Computed values

When Sc₂AuZn (space group Fm3̄m) is calculated with DFT (r2SCAN), the formation energy per atom is -0.64 eV atom⁻¹.

When Ba3UTe7 (space group Imm2) is calculated with r2SCAN+rVV10, the absolute value of the spin moment μS at the U site (SOC included) is 1.96 μ_B and the total spin mag. moment incl. SO coupling is 1.92 μB per formula unit.

We ran DFT (r2SCAN) on Mn₂AuC (space group P6₃/mmc) and found that its resistivity × MFP, worst axis is 43.2 ×10⁻¹⁶ Ω m².

We ran r2SCAN+U on CaFeInO₄ (space group Cmcm) and found that its 11 component of the elastic stiffness tensor in Voigt notation is 154 GPa, its 12 component of the elastic stiffness tensor in Voigt notation is 41.9 GPa, its 13 component of the elastic stiffness tensor in Voigt notation is 48.7 GPa, its 22 component of the elastic stiffness tensor in Voigt notation is 219 GPa, its 23 component of the elastic stiffness tensor in Voigt notation is 109 GPa and its 33 component of the elastic stiffness tensor in Voigt notation is 227 GPa.

When h-FeScO₃ is calculated with r2SCAN+U, the E(VB) − E(VB−1) in the spin channel of the valence-band maximum is 0.00 eV.

We ran r2SCAN+U on FeSbO2F2 (space group C2/c) and found that its magnetic moment per atom is 0.00 μB/atom.

When Pt₂Ag₃Zn₄ (space group C2/m) is calculated with DFT (r2SCAN), the real part of the dielectric constant at a wavelength of 633 nm is -17 and the imaginary part of the dielectric function at 633 nm is 9.5.

We ran DFT (r2SCAN) on La₂B₅ (space group C2/c) and found that its density of states at the Fermi level is 0.27 per eV per atom.

We ran DFT (r2SCAN) on Sc₄PS₃ (space group Cmmm) and found that its modulus of elasticity in shear is 63.9 GPa, its Young's modulus is 159 GPa, its Poisson's ratio is 0.24, its volumetric mass density is 3.54 g/cm³, its B is 102 GPa and its universal anisotropic index is 0.73.

We ran DFT (r2SCAN) on YCu₄Si₂ (space group Cmmm) and found that its optical absorption per unit volume of a small spherical particle in water between 400 and 700 nm is 20 μm²/μm³ and its optical absorption per unit volume of a small spherical particle in water between 700 and 1350 nm is 6.3 μm²/μm³.

We ran r2SCAN+rVV10 on Na4LaNp3Se8 (space group R-3m) and found that its NN Np–Se separation is 2.95 Å, its NN La–Se separation is 2.99 Å and its NN Na–Se separation is 3.01 Å.

When Y4RhAg (space group F-43m) is calculated with DFT (r2SCAN) (remark: metallic, and in good metals electrons carry most of the heat), the K/G is 2.50, the longitudinal elastic wave velocity (vl) is 3.93 km s⁻¹, the transverse speed of sound is 2.01 km s⁻¹, the average sound velocity is 2.25 km s⁻¹, the T_Debye is 227 K and the minimum lattice thermal conductivity κ_min is 0.51 W/m-K.

When Ca₃TaNb₃N₈ (space group R3̄m) is calculated with DFT (r2SCAN), the colour parameter L* is 61, the color coordinate a* is -4, the CIELAB b* is -7 and the chroma (C*ab) is 8.

When Na₂Tl₃AgCl₆ (space group C2/m) is calculated with r2SCAN+rVV10, the avg. Bader charge (Na) is 0.88 e, the avg. Bader charge (Tl) is 0.71 e, the avg. Bader charge (Ag) is 0.62 e and the avg. Bader charge (Cl) is -0.75 e.

When CaFe₃Si₂O₈(OH) (space group P2₁/c) is calculated with r2SCAN+U, the energy above the ground-state hull is 0.0 meV atom⁻¹ and the volumetric mass density is 4.03 g/cm³. When it is measured, the density is 4.1 g/cm³ (ilvaite, specific gravity of mineral).

We ran r2SCAN+rVV10 on LiSrPuTe₃ (space group P2₁/m) and found that its largest spin magnetic moment in an atom-centered sphere is 4.96 μ_B.

When GaSiTe₃ (space group C2/m) is calculated with r2SCAN+rVV10, the avg. Bader charge (Ga) is 0.54 e, the avg. Bader charge (Si) is 0.84 e and the avg. Bader charge (Te) is -0.46 e.

When Ba₂NpS₄ (space group Pbam) is calculated with r2SCAN+rVV10, the occupation n_5p per Ba atom is 6.0, the VBM-referenced center of mass of the occupied Ba 5p partial DOS is -12.22 eV, the occupation n_6d per Np atom is 2.3, the occupation n_5f per Np atom is 3.9, the VBM-referenced center of mass of the occupied Np 5f partial DOS is -0.78 eV and the occupation n_3p per S atom is 5.0.

When NpOsSi (space group Pnma) is calculated with DFT (r2SCAN), the free-carrier plasma frequency is 1.24 eV, the RMS Fermi velocity is 1.31 ×10⁵ m/s, the product of electrical resistivity ρ and carrier mean free path λ is 46.6 ×10⁻¹⁶ Ω m², the minimum plasma energy ħω_p is 0.73 eV, the largest principal value of ωp is 1.73 eV and the figure of merit ρλ along the optimal transport axis is 26.6 ×10⁻¹⁶ Ω m².

When TlSr2TaO6 (space group P21/c) is calculated with DFT (r2SCAN), the avg. Bader charge (Tl) is 1.64 e, the avg. Bader charge (Sr) is 1.63 e, the avg. Bader charge (Ta) is 2.98 e and the avg. Bader charge (O) is -1.31 e.

When La₄IrIn₂ (space group C2/m) is calculated with DFT (r2SCAN), the reflectance at 450 nm is 44 %, the reflectance at 550 nm is 52 %, the reflectance at 633 nm is 52 % and the reflectance at 650 nm is 52 %.

We ran DFT (r2SCAN) on La₃Ni₂Al₃ (space group Cmcm) and found that its free-carrier plasma frequency is 2.82 eV, its RMS Fermi velocity is 2.87 ×10⁵ m/s, its product of electrical resistivity ρ and carrier mean free path λ is 19.0 ×10⁻¹⁶ Ω m², its minimum plasma energy ħω_p is 2.27 eV, its largest principal value of ωp is 3.15 eV and its figure of merit ρλ along the optimal transport axis is 14.7 ×10⁻¹⁶ Ω m².

We ran r2SCAN+rVV10 on β-TlInS₂ and found that its conduction-band density-of-states effective mass is 0.28 m₀, its effective density of states for electrons at room temperature is 3.7e+18 per cm³, its energy separation between the two lowest conduction bands is 0.15 eV, its mh* is 0.44 m₀, its hole DOS effective mass is 0.50 m₀ and its effective density of states for holes at room temperature is 8.8e+18 per cm³.

We ran r2SCAN+U on Ni2FeAsO6 (space group R3) and found that its conduction-band density-of-states effective mass is 18 m₀, its effective density of states for electrons at room temperature is 1.9e+21 per cm³, its energy separation to the next conduction band of the same spin is 0.08 eV, its mh* is 6.9 m₀, its hole DOS effective mass is 13 m₀ and its effective density of states for holes at room temperature is 1.2e+21 per cm³.